Ca2Zn3Si [Fmmm, orthorhombic], (0 0 1) facet, terminated by 2 Ca, with 2 Zn beneath and, on the other side, terminated by 2 Zn, with ZnSi beneath | r²SCAN | mean surface energy: 1.19 J/m² | mean tensile surface stress averaged over directions: 0.3 N/m
AgCdInSe3 [Cm, monoclinic], In-site vacancy (VIn), at the defect's most favorable μ limit | r2SCAN+rVV10 with HSE06 band edges (remark: further charges may be stable) | formation energy with Fermi level at valence band top (charge +3): 3.06 eV | formation energy with Fermi level at valence band top (charge +2): 2.51 eV | formation energy with Fermi level at valence band top (charge +1): 2.22 eV | formation energy with Fermi level at valence band top (charge -1): 2.53 eV | formation energy with Fermi level at valence band top (charge -2): 2.99 eV | formation energy with Fermi level at valence band top (charge -3): 4.02 eV